First-principles data

[rev-vdW-DF2] decomposition of NiCl* to Ni* and Cl* on the (111) surface of NiSi2, Si-terminated and precovered with 15.6 Ni per nm², 1.15 nm² cell (remark: the saddle has no imaginary mode on a rigid slab): stretched Ni-Cl bond length in the TS geometry (bond breaking) = 3.48 Å, net Bader charge on the adsorbate in the activated complex = -0.47 e, ZPE correction to the forward barrier = -0.01 eV